Compound & System & Functional & Remark & Result \\
\hline
amorphous HfO2 with 6.7 OH per nm² & reaction O-H* + Ti(OiPr)4 → O-Ti(OiPr)3* + iPrOH (first ligand exchange), 1.19 nm² cell & transition-state theory on ωB97M-V//r²SCAN+rVV10 & r2SCAN+rVV10 missed its lab check on barriers; crowded by its periodic images; one patch of a glass that a learned potential made; the products lie above the transition state & log10 of the rate constant in s⁻¹ from the adsorbed state at 100 °C 4.7; log10 of the rate constant in s⁻¹ from the adsorbed state at 200 °C 6.3; log10 of the rate constant in s⁻¹ from the adsorbed state at 300 °C 7.3; log10 of the rate constant in s⁻¹ from the adsorbed state at 400 °C 8.0 \\
CHOH(ads) → HCO(ads) + H(ads) on hexagonal MoSi2(10-11) (Si termination) & - & RPBE//rev-vdW-DF2 & - & activation barrier relative to the adsorbed reactant 1.03 eV \\
dissociation of adsorbed RuCl2(CO)2 into RuCl(CO)2* and Cl* on Al-terminated RuAl(100) & - & r²SCAN+rVV10//rev-vdW-DF2 & this method puts whole depositions too far uphill & ΔE_rxn (species adsorbed separately) -0.41 eV \\
Hf0.5Zr0.5O2 (polar orthorhombic, Pca2_1) co-doped with Al on 12.5% and Si on 6.25% of cation sites, with charge-compensating vacancies on 3.12% of the O sublattice & σ = 0, Hf13Zr13Al4Si2O62 SQS (one configuration), monodomain, direction 1 = longest axis, direction 3 = +P defined from the fluorite structure & r²SCAN+rVV10 & not checked against measurements; the polar phase is strongly distorted; functionals disagree widely & substrate-clamped piezoelectric response d33,f along c -6.08 pm/V \\
amorphous In-Zn oxide (In:Zn = 1:1) & Zn atom (bonded to 4 O at 1.90 to 2.09 Å), defect-free, quenched sample 1 & LAK on r²SCAN geometries & such values missed their lab check; a learned potential made the glass; the sign means little, as η is near 1 & electric quadrupole interaction constant C_Q(⁶⁷Zn) -31.3 MHz \\
InMe3 adsorbed on bare Cu(100) & coverage 0.99 per nm², reacted: split into InCH3 (on Cu) and 2 × CH3 (on Cu), 2 In-C bonds opened & vdW-DF2 & - & shortest bond from adsorbate In to surface Cu 2.69 Å \\
tungsten (110) surface, bare before adsorption, with 1.2 × 10¹⁴ F atoms/cm² adsorbed & reaction 1/2 F2(g) → F(surface), 0.85 nm² surface cell & r²SCAN+rVV10 & this method missed its lab check & integral reaction energy at this coverage, averaged from zero coverage -4.11 eV \\
Nb2O5 with an amorphous structure & reaction Nb-O + H2O → Nb-OH + H-O of one molecule with one Nb-O bond, single reaction site chosen for low E_TS and low E_product, 1.86 Å bond, first shell of attacked Nb: 5 O, of leaving O: 2 Nb, θ(Nb–O–Nb) = 110° & r²SCAN+rVV10 & not checked against measurements; a learned potential made the glass; other bonds change too; the search is unsure in glasses with a metal; counted from a lower form of the glass & energy of the molecular precursor state relative to the gas-phase molecule plus the empty glass -1.14 eV \\